Calculated properties

La2Pt4ZnGa3 (P-4m2, No. 115), neutral Pt_{La}, 30 atoms/cell
functional: DFT-r2SCAN
density of states within about 0.4 eV of the Fermi level: 0.541 states/eV per atom

LiRuPb2O6 (P21/c, No. 14), N_{O} (site 3 of 3), substitution level 1/24
functional: DFT-HSE06
density of states within about 0.4 eV of the Fermi level: 0.105 states/eV per atom
spin polarisation near the Fermi level: -30.24 %
net spin moment of the cell: 6.175 μB
largest spin moment on one atom: 1.554 μB